Computed values

## SiSn (P-3m1, #164)
GFN1-xTB (tight binding) results
compression modulus: 56 GPa